Simulation summary

Ni2SnCuIn2 (space group P-6m2)
functional: HSE06
average volume per atom: 17.3 Å³ per atom

rhombohedral MnTeS2 (space group #166), +1% biaxial strain in the (0001) plane
functional: PBEsol
E(ε) − E(0): 1.790 meV atom⁻¹
mean in-plane stress (negative in compression): 1.518 GPa

Cr3Ir (space group Pm-3n)
functional: LDA
remark: doubtful: the average over energy may be far from the value at the Fermi level itself, and can even change the other way
DOS within ~0.2 eV of E_F: 1.483 states/eV per atom

trigonal Ti9Zn3CN2 (space group #164)
functional: r2SCAN
a-axis lattice constant: 5.811 angstrom
c lattice constant: 7.105 angstrom
theoretical density: 5.330 g cm⁻³
mean nearest-neighbor separation: 2.221 angstrom

AlGaN2 (space group P3m1)
functional: LAK
harmonic mean of the directional hole effective masses: 0.737 m_0

rhombohedral W4SO7 (space group #146)
functional: PET-OMat-S (machine-learned potential)
average volume per atom: 12.2 Å³ per atom

C52H62Si2 (space group P-1), at 3 GPa
functional: HSE06+D3(BJ)
theoretical smallest valence-to-conduction band gap at the same k-point: 0.789 eV

hexagonal LiTaO2 (space group #187)
functional: WC
DOS within ~0.4 eV of E_F: 0.466 states/eV per atom

rhombohedral MoFeIrSn (space group #160)
functional: r2SCAN
average volume per atom: 15.5 Å³ per atom

orthorhombic Os2Fe4GaSn (space group #38), +2.4% biaxial strain in the (010) plane, other dimensions held
functional: LDA
net magnetic moment μ: 1.22 μ_B/atom

NiAl2B2 (space group P4/mbm)
functional: PBEsol
theoretical E_g: 0.00 eV

GaAlNBi (space group Pmn21)
functional: r²SCAN+D4
DOS within ~0.2 eV of E_F: 0.280 states/eV per atom

tetragonal ordered Hf0.2Zr0.8Zn (space group #123)
functional: OFR2
remark: doubtful: it includes the strain energy of another functional's geometry
ΔE_f: -0.29 eV atom⁻¹

tetragonal Ti5W4Ir (space group #123)
functional: LDA
remark: doubtful: it includes the strain energy of another functional's geometry
ΔE_f: -0.19 eV atom⁻¹

MgHg2Be2Te5 (space group R3m)
functional: PET-MAD-S 1.6 (machine-learned potential)
average volume per atom: 29.8 Å³ per atom

orthorhombic BaAg2ZnSn (space group #44)
functional: PET-MAD-S 1.6 (machine-learned potential)
average volume per atom: 25.0 Å³ per atom

MgHgPb2As4 (space group I-4), -0.5% biaxial strain in the (001) plane
functional: r2SCAN
E(ε) − E(0): 0.285 meV atom⁻¹
mean in-plane stress (negative in compression): -0.298 GPa

rhombohedral B5P2AsSb2 (space group #160), R3m order with 0% unlike pairs
functional: HSE06
theoretical E_g: 1.00 eV

tetragonal LaPd2Zn2 (space group #139)
functional: MACE-MPA-0 (machine-learned potential)
G_VRH: 18.53 GPa
isotropic Young's modulus in the Voigt–Reuss–Hill (VRH) scheme: 51.44 GPa
C11: 96.58 GPa
C12: 53.10 GPa
C13: 74.36 GPa
C33: 111.7 GPa

tetragonal MnAu7 (space group #139)
functional: BEEF-vdW
DOS within ~0.4 eV of E_F: 0.410 states/eV per atom
maximum local spin moment: 4.117 μB

Al3B5N8 (space group P-6m2)
functional: r²SCAN+D3(BJ)
electron effective mass m*: 1.00 m_0

monoclinic Te2AsPCl2 (space group #8)
functional: HSE06+D3(BJ)
average volume per atom: 24.8 Å³ per atom

triclinic YBrClI (space group #2)
functional: HSE06
theoretical E_g: 3.58 eV

orthorhombic Sn2GeC5 (space group #44)
functional: HSE06
DOS within ~0.4 eV of E_F: 0.177 states/eV per atom